Computed values

bodieite (Bi2SO10Te2), holes | r²SCAN+SOC (remark: The holes are so heavy that they may hop rather than move in bands, which the calculation assumes) | S at carrier concentration 1e+18 cm⁻³ and T = 900 K 856 μV/K | S at carrier concentration 1e+19 cm⁻³ and T = 900 K 658 μV/K | S at carrier concentration 1e+20 cm⁻³ and T = 900 K 460 μV/K | S at carrier concentration 1e+21 cm⁻³ and T = 900 K 264 μV/K
CrAsO4 (Pnma), at 600 K | r²SCAN+U | median mean free path (MFP) of heat-conducting phonons 31 nm | median group velocity of heat-carrying phonons 3.6 km/s | median phonon lifetime (heat-carrying modes) 7.2 ps